First-principles data

compound, system, functional, remark, log10 of the forward rate constant in s⁻¹ at 200 °C, log10 of the forward rate constant in s⁻¹ at 300 °C, log10 of the forward rate constant in s⁻¹ at 400 °C, "300 °C reverse rate constant per site at unit coverages, log10(k/s⁻¹)"
the reaction Al(dmap)I* → Al(dmap)* + I* on Al/Cu-terminated θ-CuAl2(101), dmap: 1-dimethylamino-2-propoxide, harmonic transition-state theory on rev-vdW-DF2, this method missed its lab check on barriers, 9.9, 10.4, 10.7, 9.9